{"formula": "gaseous In(OiPr)2", "case": "name: diisopropoxoindium", "xc": "binary-encounter-Bethe (BEB) theory on G0W0 levels//ωB97X-D3(BJ)", "remark": "not checked against measurements", "total ionisation cross section σ_ion for 8 eV electrons [Å²]": 0.00390, "total ionisation cross section σ_ion for 10 eV electrons [Å²]": 0.289, "total ionisation cross section σ_ion for 12 eV electrons [Å²]": 1.18, "total ionisation cross section σ_ion for 15 eV electrons [Å²]": 3.54, "total ionisation cross section σ_ion for 20 eV electrons [Å²]": 9.05, "total ionisation cross section σ_ion for 30 eV electrons [Å²]": 17.1}